| crystal | space group | system | functional | remark | result |
|---|---|---|---|---|---|
| bare Mo(110) | - | reaction AlMe* → Al* + Me* (further dissociation; following AlMe3 → AlMe2* + Me* and then AlMe2* → AlMe* + Me*; the grafted Al is bonded to four Mo of the surface), 1.12 nm² cell | rev-vdW-DF2//r²SCAN+rVV10 | not checked against measurements | activation barrier 0.73 eV |
| Ir(111) at a terrace loading of 3.9 Br/nm² | - | etch step *IrBr + *Br → IrBr2(g) (the Ir is an adatom, and takes Br from the terrace), surface unit cell of 1.02 nm² | r²SCAN+rVV10 | the open-shell product is less sure | zero-point correction to the reaction energy (to the separated products) -0.02 eV |
| α-cristobalite SiO2(101) surface with 4.9 single silanol groups per nm² | - | Hf atom (in CH4Cl2HfN; bonded to N and 2 Cl, and to 2 O of the surface) of the adsorbed product of the step O-HfCl3* + MeNH2 → O-HfCl2(NHMe)* + HCl (earlier: HfCl4 binds at O-H and loses Cl as HCl), surface concentration Γ = 0.61 nm⁻² | r²SCAN ΔSCF on r²SCAN+rVV10 geometries | its lab check passed, but had no case like this; its calibration, in a metal, may not carry over; the product may have lower forms; less sure for a transition metal in a compound | core-level Hf 4f7/2 binding energy (from the vacuum level of the adsorbate-free surface, calibrated to one measured line) 22.85 eV |
| bare Cu(111) | - | MoO2Cl2 adsorbed on a full inhibitor layer of ethanol (bound by EtOH → C2H5O* + ½ H2; 4.7 per nm²), 1.48 nm² cell | optB88-vdW//r²SCAN+rVV10 | not checked against measurements; the inhibitors move aside, over an unknown barrier | molecular adsorption energy (negative if bound) -1.58 eV |
| cubic AlRh | Pm-3m, No. 221 | substrate-free layer, 1.05 nm thick, parallel to the (110) plane, 5 layers of atoms, upper face decorated with ordered fluorine adatoms at an areal density of 8 nm⁻² | RPBE on rescaled r²SCAN geometries | this method missed its lab check on elements' work functions | work function (mean of the top and bottom faces) 4.87 eV |
| polar o-ZrO2 with 6.25% of the cations replaced by Sc and 1.56% of the O sites left vacant as compensation | - | uniform switching with polar-spacer interchange, (111) film, ε_biax = -3%, one quasirandom Zr30Sc2O63 cell | DFT (LDA) | not checked against measurements | switching barrier 32.9 meV per formula unit; energy of the reversed state relative to the start, with the dopants left in place 22.1 meV per formula unit; spontaneous polarization (half the charge switched along c) 58.4 μC/cm² |
| Σ31 (7-32)[11-2] symmetric tilt grain boundary in diamond-cubic Si | - | - | DFT-r2SCAN | not checked against measurements; may depend on the cell's size | grain boundary energy 0.806 J/m²; excess volume per area 0.20 Å |
| gas-phase dissociative ionization e⁻ + MoO2(Me-amd) → MoO(Me-amd) + O⁺ + 2 e⁻ | - | Me-amd: N,N'-dimethylacetamidinato | ωB97M-V//ωB97X-D3(BJ) | not checked against measurements | thermochemical threshold energy at 0 K 20.52 eV |
| gas-phase dissociative ionization e⁻ + GeH3(iPr) → GeH2(iPr)⁺ + H + 2 e⁻ | - | - | B2GP-PLYP-D3(BJ)//ωB97X-D3(BJ) | not checked against measurements | thermochemical threshold energy at 0 K 10.57 eV |
| amorphous HfO2 with 6.7 OH/nm² | - | reaction O-H* + HfCp2Cl2 → O-Hf(C5H5)Cl2* + CpH (HfCp2Cl2 = dichlorobis(cyclopentadienyl)hafnium) at a full inhibitor layer of acetylacetone (enol) (bound by Hacac + OH* → C5H7O2* + H2O; 3.3 per nm²), less one molecule per cell,, at a gas pressure of 10 Pa, in a 1.19 nm² simulation cell | transition-state theory on HSE06-D3(BJ)//r²SCAN+rVV10 | not checked against measurements; from a constrained structure, not a true saddle; one patch of a glass that a learned potential made; with estimated vibrations | log10 of the rate constant of the reaction from the adsorbed state in s⁻¹ (250 °C) -13.7 |
| gas-phase dissociative ionization e⁻ + Ti(allyl)Cl3 → TiCl3⁺ + allyl + 2 e⁻ | - | - | r²SCAN-D4//ωB97X-D3(BJ) | not checked against measurements | thermochemical threshold energy at 0 K 10.51 eV |
| Cu4 cluster adsorbed on clean AlN(10-10) | - | adsorbed without reacting with the surface | r²SCAN+rVV10 | this method missed its lab check; the flat form isn't level | energy of the heaped or upright form less the flat-lying form 0.56 eV |
| the gas-phase dissociative ionization e⁻ + Ru(O)H → RuH⁺ + O + 2 e⁻ | - | - | CCSD(T)//ωB97X-D3(BJ) | not checked against measurements; a large triples correction; a ground state's spin is unsure | thermochemical threshold energy at 0 K 13.14 eV |
| reaction SiCH3* + H* → CH4* + Si* on Si-terminated TiSi(210) (axes b < c < a) | - | - | harmonic transition-state theory on optB88-vdW//rev-vdW-DF2 | the same calculation in rev-vdW-DF2 missed its lab check on barriers; a lower path, on which other bonds change too, may exist | log10 of the forward rate constant in s⁻¹ (200 °C, per site at unit coverages) -8.0; log10 of the forward rate constant in s⁻¹ (300 °C, per site at unit coverages) -4.0; log10 of the forward rate constant in s⁻¹ (400 °C, per site at unit coverages) -1.3; log10 of the backward rate constant in s⁻¹ (300 °C, per site at unit coverages) -6.4 |
| gas-phase reaction SiF2I2 → SiF2 + I2 | - | - | rev-vdW-DF2//PBE0-D3(BJ) | the same calculation in ωB97M-V missed its lab check on main-group barriers | activation enthalpy at 298 K (one step) 274.4 kJ/mol |
| a-InGaZnO (In:Ga:Zn = 2:1:2) | - | O atom (neighbours Zn at 1.96 Å (which has 3 O), In at 2.16 Å (6 O), In at 2.16 Å (5 O), In at 2.31 Å (6 O); 3.15 Å from the defect) at an O vacancy (charge +1; the missing O was bonded to 1 In and 3 Zn; nearest metals Zn at 1.5 Å, Zn at 2.1 Å, In at 2.5 Å, Zn at 3.5 Å and Ga at 3.6 Å) | DFT-r2SCAN | a learned potential made the glass; it may ionize in a larger cell; this form is never the stable one in HSE06 | net s spin on the atom (in its PAW sphere) 0.003 electrons; net p spin on the atom (in its PAW sphere) 0.028 electrons |